We ran DFT (r2SCAN) on an O atom (bonded to 2 In, 1 Ga and 1 Zn; 2.55 Å from the defect) at an O vacancy (charge +2; the missing O was bonded to 1 In, 2 Ga and 1 Zn; nearest metals Ga at 2.1 Å, In at 2.2 Å, Ga at 2.3 Å, Zn at 2.4 Å and Ga at 3.6 Å) in amorphous InGaZnO4 (cooled at 270 K/ps) (remark: not checked against measurements; a learned potential made the glass; without the cell's charged background, about 0.2 eV higher per unit of positive charge; with the core hole its sign may differ) and found that its initial-state O 1s binding-energy shift (relative to its element's mean in the defect-free film) is 0.62 eV and its initial-state O 1s binding-energy shift (relative to the same atom without the defect) is 0.59 eV.